## DyPaO4 (P4/mmm, tetragonal)
r²SCAN results
remark: 4f moments left out
net magnetization: 0.0 μ_B/atom

## SrThPt4 (F-43m, cubic)
r²SCAN results
net magnetization: 0.0 μ_B/atom

## Pt8AsTe7 (R3m, rhombohedral)
r²SCAN results
net magnetization: 0.0 μ_B/atom

## BaSc15C10 (Im-3m, cubic)
r²SCAN results
remark: the magnetic order is undecided
net magnetization: 0.0 μ_B/atom

## SrCaMgSi2O7 (Cmm2)
r²SCAN results
net magnetization: 0.0 μ_B/atom

## Mn4GaSe8 (F-43m)
r²SCAN results
net magnetization: 1.2 μ_B/atom

## Y3Ru (Pnma, orthorhombic)
r²SCAN results
net magnetization: 0.0 μ_B/atom

## FeCo3Al4 (Im-3m, cubic)
r²SCAN results
net magnetization: 0.0 μ_B/atom

## AgNiCo4S8 (F-43m, cubic)
r²SCAN results
net magnetization: 0.0 μ_B/atom

## boron monoselenide (R3m, rhombohedral)
HSE06+D3 results
net magnetization: 0.0 μ_B/atom

## CuTaO3 (C2/m, monoclinic)
r²SCAN results
net magnetization: 0.0 μ_B/atom

## Sr3Nb2O8 (R-3m, rhombohedral)
r2SCAN+rVV10 results
net magnetization: 0.0 μ_B/atom

## Hf4Cu7ZnSi8 (P-42m)
r²SCAN results
net magnetization: 0.0 μ_B/atom

## Ag2Hg2SiSe3S2 (P1, triclinic)
r²SCAN results
net magnetization: 0.0 μ_B/atom

## MgBeAl2Si2N6 (Cm, monoclinic)
r²SCAN results
net magnetization: 0.0 μ_B/atom

## BeSc2S4 (Pnma, orthorhombic)
r²SCAN results
net magnetization: 0.0 μ_B/atom

## Cu2SnSeS2 (Cmc2_1, orthorhombic)
r²SCAN results
net magnetization: 0.0 μ_B/atom

## ArHgXe34 (P-6m2, hexagonal)
rev-vdW-DF2 results
net magnetization: 0.0 μ_B/atom

## ZnV7O17 (C2/m, monoclinic)
r2SCAN+U results
remark: the magnetic order is undecided
net magnetization: 0.1 μ_B/atom

## LiHgGaS3 (C222_1, orthorhombic)
HSE06 results
net magnetization: 0.0 μ_B/atom

## orthorhombic Ga2Se3 (Imm2)
r2SCAN+rVV10 results
net magnetization: 0.0 μ_B/atom

## Pt3Te7 (P-3, trigonal)
r2SCAN+rVV10 results
net magnetization: 0.0 μ_B/atom

## Ba5Ge3 (P4/ncc, tetragonal)
PBEsol results
net magnetization: 0.0 μ_B/atom

## AcTaO4 (P21/c)
HSE06 results
net magnetization: 0.0 μ_B/atom

## AlTi4Ge2AsO16 (Cmmm, orthorhombic)
r2SCAN+rVV10 results
net magnetization: 0.0 μ_B/atom

## Nb2WO8 (Pmn21)
r²SCAN results
net magnetization: 0.0 μ_B/atom

## La3NTe3 (Pnma, orthorhombic)
r2SCAN+rVV10 results
net magnetization: 0.0 μ_B/atom

## Cu3VSe4 (P-43m)
r²SCAN results
net magnetization: 0.0 μ_B/atom

## Ti2Cd2B3 (Cmcm, orthorhombic)
r2SCAN+rVV10 results
net magnetization: 0.0 μ_B/atom

## Ba6Mo5O20(BO3) (P-1, triclinic)
r2SCAN+U results
remark: the magnetic order is undecided
net magnetization: 0.0 μ_B/atom

## Mo5As2P4 (P-6m2, hexagonal)
r²SCAN results
net magnetization: 0.0 μ_B/atom

## Rb9NaCu2O6 (C2/m, monoclinic)
r2SCAN+rVV10 results
net magnetization: 0.0 μ_B/atom